Simulation summary

Within PET-OMat-S (machine-learned potential), CdInGaTe4 (I-4) is found to have a volume of 35 Å³ per atom.
Li2SrSnSe4 (#121) was studied in BLYP, where its volume equals 28 Å³ per atom.
YPdAs (F-43m) was studied in rSCAN, where its volume equals 21 Å³ per atom.
Within r²SCAN+D4, Ba2SrZn2 (#164) is found to have a volume of 38 Å³ per atom.